When a vacancy on the P sublattice paired with a Si atom occupying a Ga lattice site in zinc-blende gallium phosphide (F-43m) (charge +1, spin 1/2, about Cs symmetry, nucleus: P with 1 Si at 2.29 Å and 3 Ga at 2.39 Å, 2.29 Å from the atom with the most spin) is calculated with hybrid DFT (HSE06) (remark: this charge is never the stable one; the isotropic part lacks core polarization), the principal ³¹P hyperfine value (smallest in size) is 35.6 MHz, the principal ³¹P hyperfine value (middle in size) is 39.1 MHz and the principal ³¹P hyperfine value (largest in size) is 77.3 MHz.